Calculations on Fe9Co2Ni [P4/mmm] with r2SCAN meta-GGA yield an a of 4.031 Å, a lattice parameter c of 8.504 Å, a density of 8.163 g/cm3 and a nearest-neighbor distance averaged over all atoms of 2.456 Å.